monoclinic HfO2 (P2_1/c), Nb_Hf–F_i, charge 0, atom: O with 1 Nb at 1.95 Å and 2 Hf at 2.11 to 2.15 Å, 1.9 Å from the defect; HSE06 ΔSCF on r2SCAN geometries (remark: such values missed their lab check); core-level O 1s binding-energy shift (relative to the same site in the perfect crystal) 0.37 eV; core-level O 1s binding-energy shift (relative to the mean over O's sites in the perfect crystal) 0.11 eV
Al2O3/GaN(0001) interface with a nearby oxygen vacancy, interface 1 between GaN (Ga face, (0001)) and amorphous Al2O3, 4.8 Å into the Al2O3; TASK (remark: one site in one model; includes a wider rearrangement of the stack; the defect moves or rebonds away from this site; a lower structure may be missing; the same calculation in HSE06 missed its lab check); transition level above valence band of GaN (+2/0) 2.54 eV
a free-standing (100) film of 2 cation layers cut from antipolar orthorhombic (Pbca) Hf0.5Zr0.5O2, indexed on a 10.0 × 5.2 × 5.1 Å cell, Hf and Zr in alternate planes, bare; r2SCAN on r2SCAN+rVV10 geometries (remark: not checked against measurements; it may have no barrier to the lower form; only metastable); surface energy (mean of both faces) 1.83 J/m2; energy relative to the bulk monoclinic (P21/c) phase 1553.1 meV per cation; magnitude of the difference between its faces' vacuum levels 0.00 eV
Nb (Im-3m), Sn on Nb's site next to a vacancy of Nb, in the lowest form on its migration path; DFT (PBEsol) (remark: a rival form or path lies close; this method missed its lab check); lowest principal value of the elastic dipole (positive if it expands the crystal) -8.0 eV; middle principal value of the elastic dipole (positive if it expands the crystal) -4.7 eV; highest principal value of the elastic dipole (positive if it expands the crystal) -4.7 eV
β-Si3N4(0001) with 6.0 NH2 and 6.0 NH per nm², reaction N-Si(SiCl3)Cl2* + NH2 → N-Si(SiCl3)Cl(NH2)* + Cl (ligand's substitution by a radical; following N-H* + Si2Cl6 → N-Si(SiCl3)Cl2* + HCl; the grafted Si is bonded to one NH of the surface; SiCl3 = trichlorosilyl), 1.50 nm² cell; HSE06-D3(BJ)//r2SCAN+rVV10 (remark: not checked against measurements; a barrierless path may exist); activation barrier (from the start of the path) 0.47 eV; transition-state energy (relative to the separated reactants) 0.25 eV
bare Cu(110), ordered monolayer of the amine C10H6F17N (R-NH2 → RNH2*, R = 1H,1H,2H,2H-perfluorodecyl), 3.19 molecules per nm², 2 per cell; rev-vdW-DF2 (remark: this kind of calculation missed its lab check; such tilts were far too large); mean tilt of the tails from the surface normal 41 degrees
amorphous In-Ga-Zn oxide (In:Ga:Zn = 4:1:1), Zn atom (bonded to 4 O; 2.12 Å from the defect) at an O vacancy holding one H (charge +1; as H on metal; the missing O was bonded to 2 In, 1 Ga and 1 Zn; nearest metals Ga at 1.6 Å, Zn at 2.1 Å, In at 2.4 Å, In at 2.5 Å and Ga at 3.2 Å); r2SCAN meta-GGA (remark: such values missed their lab check; a learned potential made the glass); quadrupole coupling C_Q of ⁶⁷Zn -29.5 MHz; field-gradient asymmetry η 0.89
excess carbon atom in a-TiSi, single-cell result, rate-determining transition state of the easiest path percolating through the periodic cell, local environment Si 1.89, Ti 1.99, Ti 2.00, Ti 2.08 Å, without zero-point energy; r2SCAN meta-GGA (remark: not checked against measurements; a site's energy may be too low, if the glass itself settled; a most stable site has a host atom moved to another place, and a lower one may have been missed; for H in metallic glasses such barriers are mostly above the measured ones; a learned potential made the glass); activation energy of diffusion 2.31 eV
HfO2/SiO2/Si(001) structure with nitridation of the SiO2 layer, Hf atom (bonded to 5 O at 2.09 to 2.49 Å and 2 N at 2.18 to 2.19 Å; 0.1 Å into the amorphous SiO2 from the SiO2/HfO2 interface nearest the channel's upper face) in a stack; r2SCAN ΔSCF on HSE06 geometries (remark: atoms' shifts narrowly missed their lab check; one small model of the interface; a final state kept from drawing electrons into an empty level; the frozen core made Hf's shifts 21% too large in test molecules; includes this model's interface dipole); core-level Hf 4f binding-energy shift (relative to the mean line inside the amorphous HfO2) 0.38 eV
gaseous FeCp(CO), name: carbonyl(cyclopentadienyl)iron; CCSD(T)//ωB97X-D3(BJ) (remark: a ground state's spin is unsure); adiabatic ionization energy 7.09 eV
protonolysis reaction SiHCl3(g) + HBr(g) → SiHBrCl2(g) + HCl(g); ωB97M-V//ωB97X-D3(BJ) (remark: this method missed its lab check on activation energies); activation enthalpy at 298 K (from separated reactants, singlet path) 155.7 kJ/mol
4H-SiC, Cd_C defect, 4H crystal, h site of the C sublattice, uncharged defect, spin 2S = 2; HSE06 hybrid DFT (remark: its small supercell probably lowers the symmetry; from a small supercell, whose images affect the defect strongly); distance from Cd to Si (the nearest Si) 2.25 Å; stretching force constant between Cd and Si (the nearest Si) 15.7 eV/Å²; distance from Cd to Si (the 2nd to 4th nearest Si) 2.28 Å; stretching force constant between Cd and Si (the 2nd to 4th nearest Si) 12.8 eV/Å²
the gas-phase dissociative ionization e⁻ + SbCl2(OtBu) → SbCl2 + OtBu⁺ (rearranged) + 2 e⁻; ωB97M-V//ωB97X-D3(BJ) (remark: not checked against measurements); thermochemical threshold energy at 0 K 8.92 eV
reaction RuH2(PF3)4* → RuH(PF3)4* + H* on Al-terminated RuAl(100) precovered with 13.6 H per nm², slab cell with a surface area of 1.61 nm²; harmonic transition-state theory on RPBE//rev-vdW-DF2 (remark: any barrier to entering the layer is left out; only an estimate, as no saddle converged; may be too fast, as any rise to the separated fragments isn't counted); log10 of the reaction probability per collision from the gas (300 °C, if the layer doesn't block it) -6.9
Sr-substituted polar orthorhombic Hf0.5Zr0.5O2 with Sr on 3.12% of cation sites and 1.56% of the O sites vacant to compensate it, (111) film, +3% biaxial strain, one Zr16Hf15SrO63 SQS, lowest-barrier unconstrained switching path found, 32 f.u.; r2SCAN+rVV10 (remark: not checked against measurements; the saddle is unconfirmed); switching barrier 11.1 meV per formula unit
a shorted capacitor of polar (Pca21) HfO2 (111) between Ru(0001) electrodes, 6 cation planes thick, hcp Ru strained to fit the film, abrupt single-domain model, polarization counted from cubic fluorite, with 1/2 F added for each outermost cation at its top interface, polarized toward the top interface; TASK on r2SCAN+rVV10 geometries (remark: not checked against measurements); shift of the top interface's electron barrier from the stoichiometric interface's -0.06 eV
rutile GeO2, Pt_i defect; HSE06 hybrid DFT (remark: a lower state may be missing; spin-orbit coupling matters here, and is left out; less sure for a partly filled d or f shell; the host's gap may be too narrow; this method missed its lab check); transition level above valence band (+4/+2) 1.65 eV; transition level below conduction band (+4/+2) 2.13 eV; transition level above valence band (+2/+1) 2.93 eV; transition level below conduction band (+2/+1) 0.84 eV; transition level above valence band (+1/0) 3.36 eV; transition level below conduction band (+1/0) 0.42 eV
hydroxyl-covered monoclinic ZrO2(-111) with a bridging OH density of 4.5 × 10¹⁴ cm⁻², surface Zr atom (bonded to 6 O, and to N of the adsorbate; 1.5 Å below the adsorbate-free surface's top heavy atom) beside intact adsorbed NEt3, surface coverage 0.75 nm⁻²; HSE06 ΔSCF on r2SCAN+rVV10 geometries (remark: its lab check passed, but had no case like this; its calibration, in a metal, may not carry over; less sure for a transition metal in a compound); core-level Zr 3d5/2 binding energy (from the vacuum level of the adsorbate-free surface, calibrated to one measured line) 185.97 eV
splitting of the silicon–hydrogen bond of Si(SiH3)3–H (a cluster mimicking silicon) by the F⁻ anion in water, 6 extra explicit H2O, [etchant] = 1 M, associative pathway; LC-ωPBE-D3(BJ)/SMD//B3LYP-D4 (remark: this method missed its lab check; the change with temperature is unreliable); log10 of the Eyring rate per bond in s⁻¹ (80 °C, 1 mol/L of etchant) -6.2
Al(111) (clean surface), ordered monolayer of the phosphonic acid C4H11O3P (R-PO(OH)2 → RPO3* + H2, R = butyl), 4.84 × 10¹⁴ molecules/cm², 1 per cell; optB88-vdW on rev-vdW-DF2 geometries (remark: this kind of calculation missed its lab check; such changes were mostly too negative; noisy by about 0.05 eV; a thicker slab binds a little more weakly; the molecules pull a cation off the surface, and may etch it); change in work function on coating -1.78 eV
thermal Rh ALD on Rh(100) (Rh(COD)Cp/purge/O2/purge/H2/purge), doses: 10 Pa for 2 s then 100 Pa for 10 s then 100 Pa for 10 s, with 5 s purges, cod: 1,5-cyclooctadiene; a mean-field microkinetic model on r2SCAN+rVV10//rev-vdW-DF2 (worse than guessing on published processes) (remark: this model missed its lab check; the model has no sink for the precursor's carbon, so any that stays limits growth; saturation is unsure, as dense layers rebuild the surface; no growth of Rh; that may be false, as this functional puts deposition too far uphill); net Rh growth per cycle (100 °C) 0.00 atoms/nm²
cubic GaAs (F-43m), V_Ga at the Ga core of the Lomer edge dislocation, Burgers vector 1/2⟨110⟩, line along ⟨110⟩, glide plane (001), core structure: 5/7 ring, one defect per 16.0 Å of line; dielectric-dependent r2SCAN hybrid on r2SCAN geometries (remark: the same calculation in r2SCAN missed its lab check in Si; may be much too strong, as the cell's other dislocations add to the shear; includes the potential of a charged line, which depends on the cell; the crystal between the cell's cores is strongly sheared; a neighbour fills the vacancy at the core or in the bulk); binding energy to the dislocation (positive if they attract, Fermi level 47% of the way up the gap, charge +3 at the core and -2 in the bulk) 1.13 eV
amorphous GaZnO_x (Ga/Zn = 1/5), O atom (of a hydroxyl; neighbours Zn at 2.01 Å (which has 4 O), Zn at 2.06 Å (4 O), Zn at 2.10 Å (4 O); H at 0.968 Å; 0.97 Å from the defect) at interstitial H (charge +1; as a hydroxyl; nearest metals Zn at 2.6 Å, Zn at 2.6 Å, Zn at 2.7 Å, Zn at 3.1 Å and Ga at 3.4 Å); LAK with a full core hole on r2SCAN geometries (remark: such values missed their lab check; a learned potential made the glass; includes a lasting rearrangement of the glass); shift of the onset of the O K-edge absorption (relative to the same atom without the defect) 1.87 eV; shift of the centroid of the O K-edge absorption (relative to the same atom without the defect) 0.63 eV
sinoite (Si2N2O), B_Si–O_N, charge -1, spin 1/2, about C1 symmetry, nucleus: O with 2 Si at 1.62 to 1.63 Å, part of the defect, 2.8 Å from the atom with the most spin; HSE06 hybrid DFT (remark: this charge is never the stable one); principal ¹⁷O hyperfine value (smallest in size) -0.15 MHz; principal ¹⁷O hyperfine value (middle in size) 0.47 MHz; principal ¹⁷O hyperfine value (largest in size) 0.55 MHz; core-polarization part of the isotropic ¹⁷O hyperfine coupling 0.00 MHz
bare Mo(110), band of the antisymmetric deformation of CH3 bonded to three Mo (2 modes per cell) at the reacting site after the step AlMe3 → AlMe2* + Me*, 1.1 nm² cell; rev-vdW-DF2 (remark: such values missed their lab check in r2SCAN+rVV10; the product may have lower forms); harmonic wavenumber (intensity-weighted mean) 1268 cm-1
zinc-blende GaP, Si_Ga–v_Ga, charge 0, Cs symmetry, local vibrational mode: the highest of 4, mainly a stretch of P-Si; r2SCAN meta-GGA (remark: the ground state's spin is unsure; a nearby empty level may soften the modes too much); isotope shift of the harmonic wavenumber (³⁰Si in place of ²⁸Si at the defect's Si) -8.9 cm-1
cubic C (Fd-3m), Mo_i defect, lowest-energy state along the hop path; r2SCAN meta-GGA (remark: this method missed its lab check); lowest principal value of the elastic dipole (positive if it expands the crystal) (charge 0) 39.1 eV; middle principal value of the elastic dipole (positive if it expands the crystal) (charge 0) 56.2 eV; highest principal value of the elastic dipole (positive if it expands the crystal) (charge 0) 100.5 eV
tetragonal MgF2, Rh_Mg defect, μi = μi(pure element) for every species; HSE06 hybrid DFT (remark: a hybrid suits this metal reservoir poorly; not checked against measurements); formation energy with Fermi level in mid gap 7.04 eV; most stable charge with Fermi level in mid gap 0.00 e; formation energy with Fermi level at valence band top (charge +2) 1.59 eV; formation energy with Fermi level at valence band top (charge +1) 2.39 eV; formation energy with Fermi level at valence band top (charge 0) 7.04 eV; formation energy with Fermi level at valence band top (charge -1) 13.72 eV
Mg-substituted polar orthorhombic HfO2 with Mg on 3.12% of cation sites and 1.56% of the O sites vacant to compensate it, (001)-oriented film at +2% epitaxial strain, biaxial, one Hf31MgO63 special quasirandom structure, uniform switching through the Pbcm phase, oxygen ions passing through the cation planes; r2SCAN+rVV10 (remark: this method missed its lab check; real films switch at far lower fields); intrinsic coercive field from the path's steepest slope (forward) 16.8 MV/cm; intrinsic coercive field from the path's steepest slope (backward) 16.8 MV/cm
the gas-phase oxidative addition IrCl(CO)2 + CH3OH → IrH(CH3O)Cl(CO)2; CCSD(T)//ωB97X-D3(BJ) (remark: the same calculation in ωB97M-V missed its lab check on activation energies; its basis overbinds saddles with such heavy atoms, so the barrier is probably too low); activation enthalpy at 298 K (from separated reactants, singlet path) 32.6 kJ/mol
the reaction MoO2* → MoO* + O* on Si-terminated Mo3Si(110) precovered with 14.8 Si per nm², 1.35 nm² cell; harmonic transition-state theory on r2SCAN+rVV10//rev-vdW-DF2 (remark: the same calculation in rev-vdW-DF2 missed its lab check on clean surfaces' barriers; the surface itself rearranges; a ligand has nearly left the adsorbed molecule; the layer has a lower arrangement that the search missed; the saddle has no imaginary mode on a rigid slab; a lower path, on which other bonds change too, may exist; the barrier may be too low, as DFT didn't follow the whole path); log10 of the forward rate constant in s⁻¹ (200 °C) 7.7; log10 of the forward rate constant in s⁻¹ (300 °C) 8.6; log10 of the forward rate constant in s⁻¹ (400 °C) 9.2
amorphous InZnO_x (In/Zn = 2/1), In atom (neighbours O at 2.12, 2.13, 2.15 and 2.18 Å; H at 1.79 Å; nearest metal Zn at 3.09 Å; 1.79 Å from the defect) at an O vacancy holding one H (charge +1; as H on metal; the missing O was bonded to 2 In and 1 Zn; nearest metals Zn at 1.8 Å, In at 2.1 Å, In at 2.6 Å, In at 3.7 Å and Zn at 3.8 Å); LAK on r2SCAN geometries (remark: such values missed their lab check, which had only other elements; a learned potential made the glass; includes a lasting rearrangement of the glass); quadrupole coupling C_Q of ¹¹⁵In 214 MHz; field-gradient asymmetry η 0.84